CsFeZrTe3 [Cmcm] by r2SCAN+rVV10 → net magnetization 0.00 Bohr magnetons per atom
ordered Cs0.5Rb0.5Au [I4_1/amd] by PBE → net magnetization 0.00 Bohr magnetons per atom
V2O3F2 [Cmmm] by r2SCAN+rVV10 → net magnetization 0.00 Bohr magnetons per atom
BaCu2S4 [P42/mnm] by r²SCAN → net magnetization 0.00 Bohr magnetons per atom
ordered Rb0.25K0.75Br [Pm-3m] by r2SCAN+rVV10 → net magnetization 0.00 Bohr magnetons per atom
cubic CsPbBr3 [Pm-3m] by r2SCAN+rVV10 → net magnetization 0.00 Bohr magnetons per atom
CdIn2Se4 [P-42m] by r²SCAN → net magnetization 0.00 Bohr magnetons per atom
SnNiMg [Pnma] by r²SCAN → net magnetization 0.00 Bohr magnetons per atom
AuHf2 [I4/mmm] by PBE → net magnetization 0.00 Bohr magnetons per atom
Co3YH2 [R-3m] by r²SCAN → net magnetization 0.60 Bohr magnetons per atom
ordered Sr0.5Ca1.5Pb [Pn-3m] by r²SCAN → net magnetization 0.00 Bohr magnetons per atom
α-Fe2O3 [R-3c] by r²SCAN → net magnetization 0.00 Bohr magnetons per atom; vs experiment: saturation moment per atom 0.002 μB (α (hematite), in a saturating field, along perpendicular to [111], weak ferromagnetic moment of canted antiferromagnet)
Lu6B14O21Cl18 [P1] by r2SCAN+rVV10 → net magnetization 0.00 Bohr magnetons per atom
MgSnO4H2 [P2_1] by r2SCAN+rVV10 → net magnetization 0.00 Bohr magnetons per atom
LaLi4Te3 [R-3m] by PBE → net magnetization 0.00 Bohr magnetons per atom
Gd2ReC2 [Pnma] by r²SCAN → net magnetization 0.00 Bohr magnetons per atom